First-principles data

MgZnO2 [Pmc21], interstitial N, an ordered alloy by DFT-r2SCAN (remark: the spin is unsure; a lower state may be missing) -> m_loc(N), q = 0, PAW-sphere projection 0.49 μB